Relaxed structures from a DFT study of the reaction O-Si(SiCl3)Cl2* + H2O2 → O-Si(SiCl3)Cl(OOH)* + HCl (co-reactant's ligand exchange; following O-H* + Si2Cl6 → O-Si(SiCl3)Cl2* + HCl; the grafted Si is bonded to one O of the surface; SiCl3 = trichlorosilyl) on α-cristobalite SiO2(101) with 4.9 single silanols per nm²

They can include metastable forms, forms that only their symmetry keeps from distorting, and reference structures, such as a clean host or a free molecule. Many lattices were held, and may come from another functional. Learned potentials proposed many of the starting structures, and made any amorphous part.

A slab (5 Cl, 17 H, 66 O and 34 Si atoms), relaxed in r2SCAN+rVV10 with the first 40 atoms held:
122
Lattice="12.8567 0 0 -2.0524 12.6918 0 0 0 25" pbc="T T F"
H 7.08 2.814 6
H 3.353 5.987 6
H -0.375 9.16 6
H 8.755 12.333 6
H 1.73 0.184 6.474
H 10.859 3.357 6.474
H 7.132 6.53 6.474
H 3.405 9.703 6.474
O 5.86 1.102 7.332
O 2.133 4.275 7.332
O 11.262 7.448 7.332
O 7.535 10.621 7.332
Si 6.589 2.542 7.355
Si 2.862 5.715 7.355
Si -0.866 8.888 7.355
Si 8.264 12.061 7.355
Si 2.254 0.294 7.843
O 9.266 0.518 7.774
Si 11.383 3.467 7.843
O 5.539 3.691 7.774
Si 7.656 6.64 7.843
O 1.812 6.864 7.774
Si 3.929 9.813 7.843
O 10.942 10.037 7.774
O 0 2.816 7.898
O 9.129 5.989 7.898
O 5.402 9.162 7.898
O 1.675 12.335 7.898
Si 5.232 0.017 8.345
O 2.383 1.84 8.29
Si 1.505 3.19 8.345
O 11.512 5.013 8.29
Si 10.634 6.363 8.345
O 7.785 8.186 8.29
Si 6.907 9.536 8.345
O 4.058 11.358 8.29
O 7.806 2.577 8.414
O 4.078 5.75 8.414
O 0.351 8.923 8.414
O 9.48 12.096 8.414
Si 9.109 1.721 8.848
Si 5.38 4.892 8.848
Si 10.774 11.237 8.85
O 10.41 2.677 8.865
O 6.679 5.851 8.865
Si 1.651 8.063 8.858
O 2.952 9.024 8.865
O -0.773 12.187 8.868
O 5.263 0.631 9.837
O 1.531 3.804 9.842
O 10.668 7.029 9.81
O 6.9 10.189 9.824
O 8.932 1.144 10.344
O 5.204 4.289 10.336
O 10.516 10.663 10.336
O 1.48 7.48 10.354
O 9.229 5.335 11.186
Si 10.001 6.758 11.248
Si 4.597 0.414 11.286
O 0.124 2.116 11.276
Si 0.887 3.545 11.299
O 5.482 8.542 11.282
Si 6.273 9.954 11.29
O 1.721 11.714 11.304
O 3.605 1.648 11.598
O 8.968 7.945 11.6
O -0.137 4.742 11.652
O 5.261 11.155 11.675
Si 9.445 1.374 11.863
Si 5.724 4.528 11.851
Si 1.958 7.682 11.896
O -0.33 10.154 11.949
Si 11.059 10.811 11.852
O 10.894 0.708 12.102
O 7.192 3.906 12.09
O 3.434 7.067 12.125
O 9.593 2.938 12.224
O 5.844 6.099 12.181
Si 8.736 4.302 12.34
O 2.063 9.255 12.252
Si 1.173 10.591 12.339
O -1.635 12.367 12.273
O 5.75 0.424 12.422
Si 12.442 1.058 12.386
O 2.047 3.553 12.436
O 11.167 6.765 12.365
Si 4.98 7.448 12.368
O 7.461 9.969 12.383
O 8.361 0.648 12.817
Si 3.419 2.762 12.761
O 4.674 3.776 12.83
Si -0.376 5.909 12.757
O 0.908 6.882 12.825
Si 8.749 9.065 12.753
O 10.045 10.031 12.841
Si 5.061 12.321 12.773
O 8.959 5.007 13.791
O -0.233 1.699 13.871
O 5.171 8.024 13.877
O 1.286 11.133 13.869
H 1.181 12.07 14.069
O 3.216 2.004 14.194
H 9.851 4.93 14.164
O -0.778 5.259 14.194
H 6.068 8.184 14.204
O 8.366 8.349 14.162
H 0.63 1.604 14.289
H 8.734 7.475 14.338
O 4.906 11.679 14.253
H -0.209 4.583 14.574
H 3.95 2.019 14.818
H 3.608 8.094 14.878
O 2.689 8.16 15.196
H 2.183 9.99 15.15
Cl 6.795 2.814 15.268
Cl 9.878 1.615 15.631
O 2.735 9.494 15.78
Si 4.897 12.06 15.822
Si 7.948 1.432 16.253
Cl 2.979 12.403 16.466
Cl 5.78 10.587 16.884
Cl 7.866 1.813 18.249

A slab (5 Cl, 17 H, 66 O and 34 Si atoms), relaxed in r2SCAN+rVV10 with the first 40 atoms held:
122
Lattice="12.8567 0 0 -2.0524 12.6918 0 0 0 25" pbc="T T F"
H 7.08 2.814 6
H 3.353 5.987 6
H -0.375 9.16 6
H 8.755 12.333 6
H 1.73 0.184 6.474
H 10.859 3.357 6.474
H 7.132 6.53 6.474
H 3.405 9.703 6.474
O 5.86 1.102 7.332
O 2.133 4.275 7.332
O 11.262 7.448 7.332
O 7.535 10.621 7.332
Si 6.589 2.542 7.355
Si 2.862 5.715 7.355
Si -0.866 8.888 7.355
Si 8.264 12.061 7.355
Si 2.254 0.294 7.843
O 9.266 0.518 7.774
Si 11.383 3.467 7.843
O 5.539 3.691 7.774
Si 7.656 6.64 7.843
O 1.812 6.864 7.774
Si 3.929 9.813 7.843
O 10.942 10.037 7.774
O 0 2.816 7.898
O 9.129 5.989 7.898
O 5.402 9.162 7.898
O 1.675 12.335 7.898
Si 5.232 0.017 8.345
O 2.383 1.84 8.29
Si 1.505 3.19 8.345
O 11.512 5.013 8.29
Si 10.634 6.363 8.345
O 7.785 8.186 8.29
Si 6.907 9.536 8.345
O 4.058 11.358 8.29
O 7.806 2.577 8.414
O 4.078 5.75 8.414
O 0.351 8.923 8.414
O 9.48 12.096 8.414
Si 5.379 4.892 8.849
Si 9.108 1.721 8.853
O 10.411 2.675 8.865
O 6.68 5.849 8.867
Si 1.652 8.065 8.857
O 2.952 9.025 8.867
Si 10.774 11.238 8.851
O -0.771 12.185 8.869
O 5.262 0.628 9.837
O 1.536 3.805 9.839
O 10.676 7.017 9.816
O 6.904 10.195 9.82
O 5.184 4.297 10.338
O 10.517 10.676 10.343
O 8.92 1.161 10.355
O 1.482 7.498 10.363
O 9.255 5.295 11.181
O 5.481 8.506 11.222
Si 4.594 0.401 11.281
O 0.122 2.099 11.255
Si 0.885 3.531 11.288
Si 10.011 6.727 11.252
Si 6.258 9.929 11.272
O 1.714 11.696 11.287
O 3.593 1.627 11.592
O -0.14 4.728 11.637
O 8.966 7.909 11.594
O 5.226 11.109 11.663
Si 9.414 1.35 11.888
Si 5.703 4.513 11.856
Si 1.946 7.683 11.908
Si 11.029 10.817 11.869
O -0.353 10.17 11.985
O 10.88 0.711 12.099
O 7.178 3.905 12.068
O 5.818 6.082 12.213
O 3.429 7.099 12.161
O 9.55 2.908 12.299
Si 8.718 4.291 12.346
O 2.033 9.253 12.308
Si 1.157 10.598 12.337
O -1.664 12.367 12.317
O 5.741 0.4 12.419
Si 12.422 1.07 12.387
O 2.04 3.542 12.427
O 11.176 6.75 12.372
Si 4.988 7.453 12.355
O 7.44 9.929 12.371
Si 8.731 9.031 12.742
O 8.352 0.564 12.814
Si 3.402 2.738 12.76
O 4.664 3.743 12.83
Si -0.375 5.878 12.76
O 0.905 6.867 12.834
O 10.017 10.011 12.838
Si 5.032 12.262 12.782
O -0.249 1.766 13.848
O 8.911 5.067 13.768
O 5.256 8.103 13.827
O 1.294 11.203 13.86
H 1.043 12.123 14.022
H 6.179 8.173 14.126
O 8.343 8.297 14.142
O 3.151 1.979 14.179
H 9.749 4.912 14.226
O -0.743 5.193 14.188
O 4.808 11.567 14.223
H 0.603 1.652 14.286
H 8.674 7.399 14.277
H -0.336 4.347 14.403
H 3.894 1.849 14.785
H 4.082 9.061 14.79
H 2.366 10.709 15.031
Cl 7.242 2.645 15.261
O 3.29 9.05 15.374
O 3.05 10.438 15.707
Cl 9.921 0.764 15.757
Si 4.531 11.823 15.821
Si 7.95 0.996 16.287
Cl 4.833 0.242 16.358
Cl 5.477 10.491 17.071
Cl 7.901 1.46 18.276

A slab (5 Cl, 17 H, 66 O and 34 Si atoms), relaxed in r2SCAN+rVV10 with the first 40 atoms held:
122
Lattice="12.8567 0 0 -2.0524 12.6918 0 0 0 25" pbc="T T F"
H 7.08 2.814 6
H 3.353 5.987 6
H -0.375 9.16 6
H 8.755 12.333 6
H 1.73 0.184 6.474
H 10.859 3.357 6.474
H 7.132 6.53 6.474
H 3.405 9.703 6.474
O 5.86 1.102 7.332
O 2.133 4.275 7.332
O 11.262 7.448 7.332
O 7.535 10.621 7.332
Si 6.589 2.542 7.355
Si 2.862 5.715 7.355
Si -0.866 8.888 7.355
Si 8.264 12.061 7.355
Si 2.254 0.294 7.843
O 9.266 0.518 7.774
Si 11.383 3.467 7.843
O 5.539 3.691 7.774
Si 7.656 6.64 7.843
O 1.812 6.864 7.774
Si 3.929 9.813 7.843
O 10.942 10.037 7.774
O 0 2.816 7.898
O 9.129 5.989 7.898
O 5.402 9.162 7.898
O 1.675 12.335 7.898
Si 5.232 0.017 8.345
O 2.383 1.84 8.29
Si 1.505 3.19 8.345
O 11.512 5.013 8.29
Si 10.634 6.363 8.345
O 7.785 8.186 8.29
Si 6.907 9.536 8.345
O 4.058 11.358 8.29
O 7.806 2.577 8.414
O 4.078 5.75 8.414
O 0.351 8.923 8.414
O 9.48 12.096 8.414
Si 5.379 4.892 8.849
Si 10.774 11.239 8.85
Si 9.109 1.721 8.854
O 10.412 2.675 8.867
O 6.681 5.848 8.868
Si 1.652 8.065 8.857
O 2.952 9.025 8.868
O -0.771 12.186 8.87
O 5.259 0.626 9.838
O 1.537 3.808 9.837
O 10.679 7.018 9.815
O 6.903 10.192 9.822
O 5.179 4.299 10.338
O 10.513 10.677 10.342
O 8.926 1.164 10.358
O 1.477 7.495 10.361
O 0.132 2.093 11.247
O 9.247 5.298 11.174
Si 10.008 6.728 11.249
O 5.475 8.507 11.227
Si 4.593 0.4 11.284
Si 0.883 3.53 11.283
Si 6.256 9.928 11.274
O 1.715 11.694 11.294
O 3.593 1.626 11.597
O -0.15 4.719 11.633
O 8.966 7.913 11.588
O 5.228 11.112 11.663
Si 9.417 1.357 11.892
Si 5.698 4.515 11.857
Si 1.94 7.677 11.906
Si 11.026 10.815 11.869
O -0.356 10.169 11.982
O 10.884 0.724 12.112
O 7.173 3.906 12.066
O 5.813 6.082 12.217
O 3.423 7.093 12.158
O 9.546 2.916 12.3
Si 8.712 4.298 12.342
O 2.028 9.246 12.307
Si 1.154 10.591 12.339
O -1.667 12.364 12.32
O 5.743 0.403 12.419
Si 12.43 1.074 12.388
O 2.038 3.549 12.42
O 11.17 6.745 12.372
Si 4.98 7.453 12.358
O 7.438 9.928 12.373
Si 8.729 9.028 12.741
O 8.354 0.568 12.815
Si 3.396 2.741 12.761
O 4.66 3.743 12.832
Si -0.382 5.869 12.757
O 0.899 6.858 12.83
O 10.014 10.011 12.838
Si 5.035 12.265 12.783
O -0.223 1.777 13.843
O 8.905 5.082 13.759
O 5.241 8.102 13.831
O 1.287 11.191 13.864
H 0.988 12.094 14.036
H 6.162 8.169 14.134
O 8.344 8.285 14.136
H 0.651 1.704 14.246
O 3.123 1.992 14.181
H 9.742 4.926 14.22
O -0.744 5.177 14.182
O 4.81 11.572 14.225
H 8.66 7.378 14.254
H -0.386 4.3 14.361
H 3.862 1.823 14.782
H 4.074 9.08 14.8
H 2.365 10.721 15.043
Cl 7.259 2.665 15.258
O 3.292 9.069 15.396
O 3.05 10.459 15.719
Cl 9.928 0.769 15.753
Si 4.536 11.843 15.82
Cl 4.836 0.271 16.344
Si 7.959 1.013 16.282
Cl 5.482 10.519 17.078
Cl 7.91 1.474 18.272

A slab (5 Cl, 17 H, 66 O and 34 Si atoms), relaxed in r2SCAN+rVV10 with the first 40 atoms held:
122
Lattice="12.8567 0 0 -2.0524 12.6918 0 0 0 25" pbc="T T F"
H 7.08 2.814 6
H 3.353 5.987 6
H -0.375 9.16 6
H 8.755 12.333 6
H 1.73 0.184 6.474
H 10.859 3.357 6.474
H 7.132 6.53 6.474
H 3.405 9.703 6.474
O 5.86 1.102 7.332
O 2.133 4.275 7.332
O 11.262 7.448 7.332
O 7.535 10.621 7.332
Si 6.589 2.542 7.355
Si 2.862 5.715 7.355
Si -0.866 8.888 7.355
Si 8.264 12.061 7.355
Si 2.254 0.294 7.843
O 9.266 0.518 7.774
Si 11.383 3.467 7.843
O 5.539 3.691 7.774
Si 7.656 6.64 7.843
O 1.812 6.864 7.774
Si 3.929 9.813 7.843
O 10.942 10.037 7.774
O 0 2.816 7.898
O 9.129 5.989 7.898
O 5.402 9.162 7.898
O 1.675 12.335 7.898
Si 5.232 0.017 8.345
O 2.383 1.84 8.29
Si 1.505 3.19 8.345
O 11.512 5.013 8.29
Si 10.634 6.363 8.345
O 7.785 8.186 8.29
Si 6.907 9.536 8.345
O 4.058 11.358 8.29
O 7.806 2.577 8.414
O 4.078 5.75 8.414
O 0.351 8.923 8.414
O 9.48 12.096 8.414
Si 9.111 1.723 8.85
O 10.411 2.679 8.866
Si 5.379 4.893 8.854
O 6.681 5.848 8.865
Si 1.648 8.063 8.852
O 2.951 9.021 8.867
Si 10.779 11.239 8.852
O -0.772 12.191 8.867
O 5.215 0.621 9.847
O 1.528 3.852 9.811
O 10.667 7.022 9.815
O 6.931 10.161 9.831
O 1.434 7.472 10.339
O 8.95 1.159 10.355
O 5.2 4.309 10.352
O 10.565 10.677 10.352
O 0.145 2.149 11.242
O 9.197 5.374 11.218
Si 4.588 0.427 11.321
Si 0.872 3.598 11.255
Si 9.991 6.785 11.254
O 5.444 8.557 11.295
Si 6.266 9.948 11.284
O 1.717 11.722 11.393
O -0.183 4.772 11.595
O 8.98 7.996 11.585
O 5.283 11.199 11.577
O 3.604 1.66 11.669
Si 9.453 1.406 11.877
Si 5.698 4.555 11.877
Si 1.935 7.657 11.869
Si 11.057 10.859 11.883
O 10.915 0.78 12.141
O 7.164 3.929 12.127
O 3.405 7.031 12.061
O -0.339 10.204 12.085
O 9.568 2.972 12.241
O 5.821 6.125 12.216
O 2.057 9.226 12.245
O -1.633 12.419 12.286
O 5.783 0.445 12.413
Si 12.469 1.125 12.388
O 2.047 3.668 12.36
Si 8.705 4.332 12.365
O 11.152 6.788 12.382
Si 4.927 7.464 12.384
O 7.424 9.96 12.412
Si 1.196 10.573 12.41
Si -0.4 5.903 12.741
Si 5.088 12.321 12.719
O 8.387 0.646 12.826
Si 3.363 2.827 12.772
O 0.889 6.877 12.829
Si 8.744 9.089 12.763
O 10.006 10.102 12.847
O 4.652 3.796 12.856
O -0.154 1.815 13.846
O 8.926 5.025 13.825
O 5.005 8.055 13.884
O 1.443 11.028 13.962
O 4.936 11.571 14.143
H 0.76 1.822 14.173
O 2.929 2.202 14.206
H 9.827 4.973 14.178
O -0.771 5.186 14.156
O 8.443 8.343 14.171
H -0.373 4.328 14.345
H 8.705 7.418 14.257
H 5.861 8.272 14.272
H 0.919 11.718 14.388
H 3.542 1.798 14.833
H 2.601 10.313 15.187
Cl 6.456 2.401 15.322
Si 5.086 11.653 15.74
O 3.178 10.039 15.938
Cl 9.6 1.571 15.965
Si 7.659 1.142 16.399
Cl 6.464 10.312 16.37
O 3.602 11.355 16.442
Cl 3.145 0.218 16.635
H 2.238 12.242 16.649
Cl 7.313 1.42 18.38

A slab (5 Cl, 17 H, 66 O and 34 Si atoms), relaxed in r2SCAN+rVV10 with the first 40 atoms held:
122
Lattice="12.8567 0 0 -2.0524 12.6918 0 0 0 25" pbc="T T F"
H 7.08 2.814 6
H 3.353 5.987 6
H -0.375 9.16 6
H 8.755 12.333 6
H 1.73 0.184 6.474
H 10.859 3.357 6.474
H 7.132 6.53 6.474
H 3.405 9.703 6.474
O 5.86 1.102 7.332
O 2.133 4.275 7.332
O 11.262 7.448 7.332
O 7.535 10.621 7.332
Si 6.589 2.542 7.355
Si 2.862 5.715 7.355
Si -0.866 8.888 7.355
Si 8.264 12.061 7.355
Si 2.254 0.294 7.843
O 9.266 0.518 7.774
Si 11.383 3.467 7.843
O 5.539 3.691 7.774
Si 7.656 6.64 7.843
O 1.812 6.864 7.774
Si 3.929 9.813 7.843
O 10.942 10.037 7.774
O 0 2.816 7.898
O 9.129 5.989 7.898
O 5.402 9.162 7.898
O 1.675 12.335 7.898
Si 5.232 0.017 8.345
O 2.383 1.84 8.29
Si 1.505 3.19 8.345
O 11.512 5.013 8.29
Si 10.634 6.363 8.345
O 7.785 8.186 8.29
Si 6.907 9.536 8.345
O 4.058 11.358 8.29
O 7.806 2.577 8.414
O 4.078 5.75 8.414
O 0.351 8.923 8.414
O 9.48 12.096 8.414
Si 9.109 1.72 8.846
Si 10.78 11.24 8.848
O 10.407 2.68 8.866
Si 5.377 4.893 8.853
O 6.681 5.847 8.868
Si 1.648 8.065 8.855
O 2.956 9.016 8.868
O -0.772 12.193 8.866
O 5.266 0.649 9.829
O 1.548 3.846 9.817
O 10.639 7.007 9.825
O 6.916 10.138 9.842
O 8.948 1.128 10.34
O 10.574 10.672 10.343
O 5.184 4.315 10.352
O 1.419 7.507 10.354
O 0.112 2.159 11.208
Si 4.622 0.379 11.279
Si 0.886 3.581 11.257
O 9.19 5.394 11.298
Si 10 6.801 11.289
Si 6.299 9.916 11.316
O 1.816 11.639 11.258
O 5.496 8.512 11.361
O 3.583 1.568 11.621
O -0.146 4.771 11.602
O 9.009 8.02 11.645
O 5.286 11.144 11.626
Si 9.463 1.368 11.856
Si 5.674 4.493 11.885
Si 1.945 7.655 11.88
Si -1.737 10.882 11.853
O 3.418 7.013 12.005
O -0.276 10.219 12.011
O 10.924 0.742 12.117
O 7.153 3.874 12.096
O 9.581 2.944 12.189
O -1.579 12.447 12.225
O 5.797 6.047 12.312
O 2.078 9.207 12.329
O 5.793 0.421 12.397
Si 12.475 1.118 12.354
O 2.05 3.587 12.382
Si 8.69 4.275 12.354
O 11.191 6.792 12.38
Si 4.93 7.415 12.416
O 7.482 9.979 12.411
Si 1.251 10.594 12.365
Si -0.377 5.894 12.75
Si 5.094 12.299 12.732
O 8.397 0.623 12.815
Si 3.356 2.707 12.753
O 4.64 3.688 12.836
O 0.921 6.856 12.849
Si 8.823 9.154 12.803
O 10.089 10.153 12.851
O -0.161 1.808 13.815
O 1.395 11.333 13.81
O 8.843 4.855 13.879
O 5.033 8.03 13.906
H 0.745 1.767 14.16
O 2.991 2.004 14.176
H 9.747 4.976 14.209
O -0.769 5.168 14.156
O 4.925 11.603 14.184
H -0.41 4.287 14.316
O 8.69 8.494 14.268
H 3.396 1.148 14.362
H 7.939 7.876 14.39
H 1.892 10.901 14.513
H 5.505 7.516 14.576
H 7.633 5.802 14.742
O 7.132 6.537 15.172
Cl 6.627 2.471 15.381
Cl 9.819 1.583 15.723
Si 5.184 11.729 15.767
H 8.501 7.374 16.184
Si 7.913 1.2 16.329
O 7.861 6.679 16.42
Cl 6.534 10.344 16.376
Cl 3.385 11.371 16.689
Cl 7.784 1.47 18.339

A slab (5 Cl, 17 H, 66 O and 34 Si atoms), relaxed in r2SCAN+rVV10 with the first 40 atoms held:
122
Lattice="12.8567 0 0 -2.0524 12.6918 0 0 0 25" pbc="T T F"
H 7.08 2.814 6
H 3.353 5.987 6
H -0.375 9.16 6
H 8.755 12.333 6
H 1.73 0.184 6.474
H 10.859 3.357 6.474
H 7.132 6.53 6.474
H 3.405 9.703 6.474
O 5.86 1.102 7.332
O 2.133 4.275 7.332
O 11.262 7.448 7.332
O 7.535 10.621 7.332
Si 6.589 2.542 7.355
Si 2.862 5.715 7.355
Si -0.866 8.888 7.355
Si 8.264 12.061 7.355
Si 2.254 0.294 7.843
O 9.266 0.518 7.774
Si 11.383 3.467 7.843
O 5.539 3.691 7.774
Si 7.656 6.64 7.843
O 1.812 6.864 7.774
Si 3.929 9.813 7.843
O 10.942 10.037 7.774
O 0 2.816 7.898
O 9.129 5.989 7.898
O 5.402 9.162 7.898
O 1.675 12.335 7.898
Si 5.232 0.017 8.345
O 2.383 1.84 8.29
Si 1.505 3.19 8.345
O 11.512 5.013 8.29
Si 10.634 6.363 8.345
O 7.785 8.186 8.29
Si 6.907 9.536 8.345
O 4.058 11.358 8.29
O 7.806 2.577 8.414
O 4.078 5.75 8.414
O 0.351 8.923 8.414
O 9.48 12.096 8.414
Si 9.111 1.723 8.85
O 10.41 2.679 8.865
Si 5.377 4.892 8.851
O 6.679 5.848 8.864
Si 1.65 8.063 8.853
O 2.951 9.023 8.868
Si 10.776 11.237 8.851
O -0.771 12.187 8.869
O 5.232 0.626 9.849
O 1.534 3.847 9.813
O 10.69 7.024 9.811
O 6.908 10.166 9.834
O 5.183 4.301 10.341
O 1.45 7.468 10.341
O 10.535 10.664 10.341
O 8.959 1.158 10.357
O 0.165 2.123 11.232
O 9.201 5.36 11.172
Si 10.002 6.766 11.24
Si 4.594 0.411 11.316
Si 0.887 3.575 11.259
O 5.441 8.541 11.29
Si 6.266 9.93 11.295
O 1.751 11.686 11.335
O -0.178 4.743 11.597
O 8.985 7.974 11.562
O 3.6 1.625 11.686
O 5.286 11.169 11.653
Si 9.466 1.415 11.876
Si 5.688 4.535 11.864
Si 1.931 7.648 11.878
Si 11.043 10.832 11.867
O -0.349 10.164 12.018
O 7.165 3.919 12.078
O 3.404 7.038 12.103
O 10.924 0.789 12.153
O 9.575 2.982 12.237
O 5.816 6.104 12.209
Si 8.7 4.335 12.329
O 2.032 9.215 12.265
O -1.645 12.386 12.273
O 5.769 0.405 12.436
Si 12.488 1.108 12.388
O 2.057 3.649 12.366
O 11.149 6.754 12.38
Si 4.938 7.451 12.391
O 7.439 9.926 12.406
Si 1.173 10.573 12.352
Si -0.4 5.872 12.74
O 8.392 0.662 12.824
Si 3.363 2.795 12.799
O 4.658 3.767 12.844
O 0.881 6.859 12.824
Si 8.753 9.049 12.753
O 10.017 10.06 12.849
Si 5.097 12.325 12.758
O -0.102 1.797 13.838
O 8.907 5.07 13.773
O 1.324 11.245 13.834
O 5.085 8.048 13.887
O 8.457 8.267 14.145
H 0.816 1.789 14.157
O 2.963 2.192 14.241
H 9.776 4.946 14.182
O -0.759 5.161 14.16
H 8.686 7.327 14.18
H 5.977 8.189 14.231
O 4.969 11.679 14.246
H -0.362 4.301 14.341
H 0.888 10.85 14.596
H 3.581 1.613 14.743
H 2.377 12.394 14.692
Cl 6.756 2.7 15.2
O 4.576 0.352 15.418
Cl 9.967 2.024 15.626
Cl 7.485 10.999 15.742
Si 5.672 11.923 15.681
Si 8.073 1.501 16.177
O 1.651 12.467 16.428
H 2.321 12.069 17.01
Cl 4.511 11.028 17.115
Cl 7.874 1.771 18.186

A slab (5 Cl, 17 H, 66 O and 34 Si atoms), relaxed in r2SCAN+rVV10 with the first 40 atoms held:
122
Lattice="12.8567 0 0 -2.0524 12.6918 0 0 0 25" pbc="T T F"
H 7.08 2.814 6
H 3.353 5.987 6
H -0.375 9.16 6
H 8.755 12.333 6
H 1.73 0.184 6.474
H 10.859 3.357 6.474
H 7.132 6.53 6.474
H 3.405 9.703 6.474
O 5.86 1.102 7.332
O 2.133 4.275 7.332
O 11.262 7.448 7.332
O 7.535 10.621 7.332
Si 6.589 2.542 7.355
Si 2.862 5.715 7.355
Si -0.866 8.888 7.355
Si 8.264 12.061 7.355
Si 2.254 0.294 7.843
O 9.266 0.518 7.774
Si 11.383 3.467 7.843
O 5.539 3.691 7.774
Si 7.656 6.64 7.843
O 1.812 6.864 7.774
Si 3.929 9.813 7.843
O 10.942 10.037 7.774
O 0 2.816 7.898
O 9.129 5.989 7.898
O 5.402 9.162 7.898
O 1.675 12.335 7.898
Si 5.232 0.017 8.345
O 2.383 1.84 8.29
Si 1.505 3.19 8.345
O 11.512 5.013 8.29
Si 10.634 6.363 8.345
O 7.785 8.186 8.29
Si 6.907 9.536 8.345
O 4.058 11.358 8.29
O 7.806 2.577 8.414
O 4.078 5.75 8.414
O 0.351 8.923 8.414
O 9.48 12.096 8.414
Si 9.109 1.72 8.845
Si 10.78 11.24 8.849
O 10.407 2.679 8.865
Si 5.379 4.892 8.858
O 6.68 5.849 8.865
Si 1.645 8.065 8.852
O 2.954 9.015 8.869
O -0.772 12.193 8.866
O 5.26 0.643 9.832
O 1.553 3.847 9.816
O 10.645 7.007 9.824
O 6.917 10.149 9.841
O 8.946 1.113 10.333
O 1.388 7.507 10.346
O 10.572 10.677 10.346
O 5.215 4.31 10.359
O 0.101 2.174 11.205
Si 4.609 0.398 11.283
Si 0.879 3.593 11.252
O 9.162 5.416 11.295
Si 9.991 6.808 11.281
O 5.454 8.542 11.323
Si 6.285 9.928 11.311
O 1.779 11.67 11.281
O 3.588 1.604 11.615
O -0.152 4.788 11.581
O 9.013 8.041 11.623
O 5.289 11.169 11.632
Si 9.455 1.385 11.844
Si 5.678 4.532 11.9
Si 1.919 7.661 11.867
Si -1.76 10.897 11.862
O 3.387 7.013 11.973
O -0.303 10.229 12.042
O 10.913 0.759 12.128
O 9.571 2.963 12.14
O 7.152 3.927 12.178
O -1.591 12.464 12.226
O 5.766 6.096 12.275
O 2.054 9.215 12.307
O 5.78 0.433 12.403
Si 12.465 1.135 12.353
O 2.034 3.603 12.386
Si 8.705 4.303 12.381
O 11.173 6.79 12.384
Si 4.89 7.451 12.386
O 7.455 9.962 12.423
Si 1.231 10.601 12.371
Si 3.354 2.739 12.749
Si -0.388 5.897 12.739
Si 5.09 12.326 12.732
O 8.386 0.658 12.818
O 4.627 3.731 12.841
O 0.9 6.87 12.85
Si 8.808 9.149 12.798
O 10.045 10.187 12.853
O -0.161 1.83 13.812
O 4.941 8.135 13.844
O 1.416 11.315 13.828
O 8.984 4.847 13.894
H 0.748 1.788 14.149
H 9.921 4.937 14.135
O -0.767 5.144 14.137
O 2.996 2.027 14.172
O 4.931 11.653 14.203
H -0.408 4.257 14.27
H 8.263 7.578 14.287
O 8.701 8.451 14.251
H 3.416 1.179 14.358
H 1.828 10.805 14.531
H 5.268 7.672 14.631
O 7.117 6.397 14.937
Cl 6.608 2.553 15.364
H 7.628 5.729 15.423
Cl 9.838 1.779 15.682
Si 5.339 11.813 15.747
H 7.042 8.016 15.925
O 6.509 7.2 15.987
Cl 6.939 10.63 16.204
Si 7.95 1.324 16.289
Cl 3.728 11.226 16.858
Cl 7.825 1.587 18.303
